Calculated properties

| crystal | space group | system | theory | remark | result |
|---|---|---|---|---|---|
| Sn4S5Se3 | R3m | -2.25% uniaxial strain along [1-100], other dimensions held | r2SCAN | - | hole mass (harmonic mean over directions) 0.656 m_e; energy relative to the unstrained cell 3.712 meV/atom; uniaxial stress, positive in tension -2.076 GPa |
| Na3Ba3BiP2 | P-6, no. 174 | +3.6% shear, axes [0001] and [11-20] | PBEsol | - | hole mass (harmonic mean over directions) 0.226 m_e; energy relative to the unstrained cell 2.971 meV/atom; shear stress 0.871 GPa |
| Al2InN3 | P-3m1, no. 164 | biaxially strained by -2% in the (0001) plane | LDA | - | hole mass (harmonic mean over directions) 0.735 m_e |
| NaLiTa2O6 | R3, no. 146 | - | PBE | doubtful | hole mass (harmonic mean over directions) 2.523 m_e |
| Mg2GeSiO6 | R3 | - | PBE+U | - | hole mass (harmonic mean over directions) 2.264 m_e |
| sillimanite (Al2SiO5) | - | +3% biaxial strain parallel to (100), zero out-of-plane strain | PBEsol | - | hole mass (harmonic mean over directions) 2.411 m_e; energy relative to the unstrained cell 22.88 meV/atom; mean in-plane stress, positive in tension 11.43 GPa |
| PbMgSe2 | Cm, no. 8 | - | LDA | doubtful: the gap is so narrow that the bands may be inverted | hole mass (harmonic mean over directions) 0.118 m_e |
| ScIn2Ga3N6 | P31m, no. 157 | in the unit cell of ScIn2Al3N6 | LDA | doubtful | hole mass (harmonic mean over directions) 2.084 m_e |
| Rh2O3(II)-type In2O3 | - | +2.25% shear, axes [010] and [100] | BLYP | doubtful | hole mass (harmonic mean over directions) 2.503 m_e |
| La3AgSiS7 | P63 | -1% biaxial strain in the (0001) plane | PBE+D3(BJ) | - | hole mass (harmonic mean over directions) 1.168 m_e |
| AlBNAs | P-6m2, no. 187 | biaxially strained by +1% in the (0001) plane | PBE+D3 | - | hole mass (harmonic mean over directions) 1.072 m_e; energy relative to the unstrained cell 4.821 meV/atom; mean in-plane stress, positive in tension 4.813 GPa |
| CuSbPCl | P3m1, no. 156 | - | PBE+D3(BJ) | - | hole mass (harmonic mean over directions) 0.651 m_e |
| NaBiTi2O6 | P4mm, no. 99 | - | PW91 | doubtful: it relaxed to a cell whose proportions differ from the given one's by over 8% | hole mass (harmonic mean over directions) 1.529 m_e; shear modulus (Hill average) 25.56 GPa; Young's modulus (Hill average) 67.83 GPa; elastic constant C11 219.8 GPa; elastic constant C12 51.56 GPa |
| calcite-type GaBO3 | - | - | r2SCAN | doubtful | hole mass (harmonic mean over directions) 1.429 m_e |
| GeO | Pmn2_1, no. 31 | - | PBE | - | hole mass (harmonic mean over directions) 0.480 m_e |
| GaAl3N2P2 | Pm, no. 6 | - | LDA | - | hole mass (harmonic mean over directions) 0.428 m_e |